Computed values

4H-SiC (space group P63mc), interstitial N, in its lowest form at each charge by HSE (remark: not checked against measurements) → (0/-1) charge transition level above the VBM at -1.5% hydrostatic volume change 1.985 eV, (0/-1) charge transition level above the VBM at +1.5% hydrostatic volume change 2.015 eV, thermodynamic transition level ε(0/-1) relative to the valence band maximum under -2% biaxial strain in the (001) plane 2.053 eV, thermodynamic transition level ε(0/-1) relative to the valence band maximum under +2% biaxial strain in the (001) plane 1.777 eV, (0/-1) charge transition level above the VBM at -1% strain under uniaxial stress along [100], most favorable defect orientation 1.916 eV, (0/-1) charge transition level above the VBM at +1% strain under uniaxial stress along [100], most favorable defect orientation 1.918 eV
m-hafnium(IV) oxide, substitutional silicon impurity at the hafnium site (Si$_\text{Hf}$), most favourable atomic arrangement for each defect charge by HSE (remark: the supercell may bias an open shell's anisotropy; not checked against measurements) → (+1/0) charge transition level above the VBM at -1.5% hydrostatic volume change 0.773 eV, (+1/0) charge transition level above the VBM at +1.5% hydrostatic volume change 0.642 eV, thermodynamic transition level ε(+1/0) relative to the valence band maximum under +2% biaxial strain in the (001) plane 0.523 eV, CTL (+1/0) referenced to the valence band edge at -1% strain, uniaxial loading along [100] 0.807 eV, CTL (+1/0) referenced to the valence band edge at +1% strain, uniaxial loading along [100] 0.577 eV
quartz (silicon(IV) oxide) (space group P3$_2$21), substitutional tellurium impurity at the oxygen site (Te$_\text{O}$), most favourable atomic arrangement for each defect charge by HSE (remark: the supercell may bias an open shell's anisotropy; not checked against measurements) → (+1/0) charge transition level above the VBM at -1.5% hydrostatic volume change 2.807 eV, (+1/0) charge transition level above the VBM at +1.5% hydrostatic volume change 2.697 eV, thermodynamic transition level ε(+1/0) relative to the valence band maximum under -2% biaxial strain in the (001) plane 2.894 eV, thermodynamic transition level ε(+1/0) relative to the valence band maximum under +2% biaxial strain in the (001) plane 2.587 eV, (+1/0) charge transition level above the VBM at -1% strain under uniaxial stress along [100], most favorable defect orientation 2.786 eV, (+1/0) charge transition level above the VBM at +1% strain under uniaxial stress along [100], most favorable defect orientation 2.712 eV
elemental silicon (Si), gallium-gallium pair (Ga$_\text{Si}$–Ga$_\text{Si}$), most favourable atomic arrangement for each defect charge by HSE (remark: the pair may not be bound) → (-1/-2) charge transition level above the VBM at -1.5% hydrostatic volume change 0.903 eV, (-1/-2) charge transition level above the VBM at +1.5% hydrostatic volume change 0.920 eV, (-1/-2) transition level above the valence band maximum under -2% biaxial (001) in-plane strain, for the lowest-energy orientation 0.826 eV, (-1/-2) transition level above the valence band maximum under +2% biaxial (001) in-plane strain, for the lowest-energy orientation 0.773 eV, (-1/-2) charge transition level above the VBM at -1% strain under uniaxial stress along [110], most favorable defect orientation 0.864 eV, (-1/-2) charge transition level above the VBM at +1% strain under uniaxial stress along [110], most favorable defect orientation 0.898 eV
wurtzite AlN (space group P63mc), B on Al's site next to Li on Al's site, in its lowest form at each charge by HSE (remark: not checked against measurements) → (-1/-2) charge transition level above the VBM at -1.5% hydrostatic volume change 2.045 eV, (-1/-2) charge transition level above the VBM at +1.5% hydrostatic volume change 2.054 eV, thermodynamic transition level ε(-1/-2) relative to the valence band maximum under -2% biaxial strain in the (001) plane 2.269 eV, thermodynamic transition level ε(-1/-2) relative to the valence band maximum under +2% biaxial strain in the (001) plane 1.820 eV, (-1/-2) charge transition level above the VBM at -1% strain under uniaxial stress along [100], most favorable defect orientation 2.094 eV, (-1/-2) charge transition level above the VBM at +1% strain under uniaxial stress along [100], most favorable defect orientation 2.006 eV
α-aluminum(III) oxide, substitutional nickel impurity at the aluminum site (Ni$_\text{Al}$), most favourable atomic arrangement for each defect charge by HSE (remark: the supercell may bias an open shell's anisotropy; not checked against measurements) → (+1/0) charge transition level above the VBM at -1.5% hydrostatic volume change 1.528 eV, (+1/0) charge transition level above the VBM at +1.5% hydrostatic volume change 1.455 eV, thermodynamic transition level ε(+1/0) relative to the valence band maximum under -2% biaxial strain in the (001) plane 1.514 eV, thermodynamic transition level ε(+1/0) relative to the valence band maximum under +2% biaxial strain in the (001) plane 1.260 eV, (+1/0) charge transition level above the VBM at -1% strain under uniaxial stress along [100], most favorable defect orientation 1.467 eV, (+1/0) charge transition level above the VBM at +1% strain under uniaxial stress along [100], most favorable defect orientation 1.419 eV